First-principles data

DFT (PBEsol) gives the band of the in-plane vibration of H bonded to three Ru (2 modes per cell) at the reacting site after the step Pt(MeCp)Me3 → C9H15Pt* + H* (Pt(MeCp)Me3 dissociates at a C-H bond of the ring's methyl) on Ru(0001) (clean) (lateral cell size 1.0 nm²) (remark: not checked against measurements; the product may have lower forms) an I<sub>IR</sub> per cell (E ⊥ surface) of 0.0 km/mol. DFT (PBEsol) gives the band of the O-H stretch of hydrogen-bonded OH bonded to two Hf (the higher in wavenumber of 2 such; one mode per cell) at the reacting site after the step O-H* + Si(nPr)Cl3 → O-Si(nPr)Cl2* + HCl on HfO<sub>2</sub>(-111) (monoclinic, hydroxylated, terminal OH 2.3/nm², bridging OH 2.3/nm²) (lateral cell size 1.3 nm²) (remark: not checked against measurements; the product may have lower forms; rough, from few k-points) an infrared band strength per cell, summed over the two in-plane axes of 1600 km/mol.